Simulation summary

With r2SCAN+rVV10, we obtain for initially bare (110)-oriented rutile TiO2 after replacement of 7.8 × 10¹⁴ O atoms/cm² with 2 Cl per atom removed (periodic surface cell, 1.15 nm² in area) (remark: a rebuilt layer, which a real surface needn't reach; sensitive to the slab's thickness) a shift of the vacuum level from the unmodified surface (against the potential deep in the slab) of 1.34 eV.

With rev-vdW-DF2//r2SCAN+rVV10, we obtain for a rearranged form of amorphous SiO2 with OH, after adsorbing 1.4 HCl per nm² (1.45 nm² cell) (remark: a rebuilt layer, which a real surface needn't reach; one patch of a glass that a learned potential made) a shift of the vacuum level from the unmodified surface (against the potential deep in the slab) of 0.65 eV.

With HSE06//r2SCAN+rVV10, we obtain for Si0.5Ge0.5(100)-(2×1), with one H on each dimer atom, after adsorbing 4.9 HCl per nm² (periodic surface cell, 1.23 nm² in area) (remark: a rebuilt layer, which a real surface needn't reach; one random arrangement of the alloy; r2SCAN+rVV10 missed its lab check on level shifts) a shift of the vacuum level from the unmodified surface (against the potential deep in the slab) of 0.63 eV.

With rev-vdW-DF2//r2SCAN+rVV10, we obtain for initially bare wurtzite ZnO(10-10) with 6.0 O per 100 Å² replaced by S (periodic surface cell, 1.34 nm² in area) a shift of the vacuum level from the unmodified surface (against the potential deep in the slab) of 0.26 eV.

With RPBE//r2SCAN+rVV10, we obtain for initially bare rutile SnO2(110), after adsorbing 4.7 HCl per nm² (1.29 nm² cell) (remark: sensitive to the slab's thickness) a shift of the vacuum level from the unmodified surface (against the potential deep in the slab) of 0.12 eV.

Calculations on F-doped monolayer MoS2, F substituting for S at 5.7 nm⁻² (periodic surface cell, 1.40 nm² in area) with HSE06//r2SCAN+rVV10 (remark: a rebuilt layer, which a real surface needn't reach) yield a shift of the vacuum level from the unmodified surface (against the potential deep in the slab) of -0.24 eV.

Calculations on a rearranged form of amorphous InGaZnO4 with OH, after adsorbing 6.9 HCl per nm² (1.16 nm² cell) with rev-vdW-DF2//r2SCAN+rVV10 (remark: a rebuilt layer, which a real surface needn't reach; one patch of a glass that a learned potential made) yield a shift of the vacuum level from the unmodified surface (against the potential deep in the slab) of 1.90 eV.

Calculations on the hydroxylated monoclinic HfO2(001) surface bearing 7.6 bridging OH/nm², after 1.9 OH/nm² were substituted by Cl (periodic surface cell, 1.05 nm² in area) with HSE06//r2SCAN+rVV10 yield a shift of the vacuum level from the unmodified surface (against the potential deep in the slab) of 0.24 eV.